First-principles data

formula, symmetry, system, functional, remark, result
NiPO4, I41/a, at 6 GPa, PBEsol+SOC, -, "largest spin moment on one atom 1.738 μB; largest orbital moment on one atom, in size 0.161 μB"
MnPd4Ag, P-1, -, HSE06 hybrid DFT, doubtful: it includes the strain energy of another functional's geometry, formation energy -0.3 eV per atom
La2NSF, C2/m, -, DFT (PBEsol), doubtful, electron effective mass 0.95 electron masses
Ga4B3As7, R3, -, r2SCAN meta-GGA, -, formation energy -0.2 eV per atom
C5FeSe5, C2/c, "under biaxial strain of +2% in the (100) plane, other dimensions fixed", r2SCAN+rVV10, -, hole mass (harmonic mean over directions) 1.202 m_e
Fe3Ni, Immm, -, EAM (force field), -, volume 12 Å³ per atom
CeNi2In, Fm-3m, lattice parameters set to CeAu2In values, optPBE-vdW, -, density of states within about 0.2 eV of the Fermi level 2.341 states/eV per atom; mean Fermi velocity 1.582 10⁵ m/s; largest spin moment on one atom 0.000 μB
Cu2In3Bi, Fmm2, -, BEEF-vdW, -, formation energy 0.1 eV per atom
Hf2MnCo3, R-3m, -, DFT (PBEsol), without LO-TO splitting, highest zone-center phonon 332 cm⁻¹
CuMoSe4, P-1, -, DFT (PBEsol), -, volume 20 Å³ per atom
Y5NiTe4, I4/m, -, DFT (PBEsol), -, lowest optical phonon at the zone centre (negative if imaginary) 35.16 cm⁻¹
CSe2, Cmce, -, DFT-LDA, doubtful: it relaxed to a cell whose proportions differ from the given one's by over 8%, electron effective mass 0.76 electron masses